We ran LAK on r²SCAN geometries on interstitial H (charge 0; as H on metal; nearest metals Zn at 1.8 Å, Ga at 2.1 Å, Ga at 2.4 Å, Ga at 2.6 Å and Ga at 3.3 Å) in a-InGaZnO4 (cooling rate 3 K/ps) (remark: not checked against measurements; a learned potential made the glass; the structure isn't a minimum in HSE06; this form is never the stable one in HSE06) and found that its standard deviation σ of the entire In, Ga and H hyperfine pattern in ESR is 17.9 mT, its square root of the second central moment of the full EPR spectrum due to In, Ga and H hyperfine interactions without the nucleus contributing most is 4.9 mT and its normalized participation ratio of the spin density (~170-atom cell) is 0.037.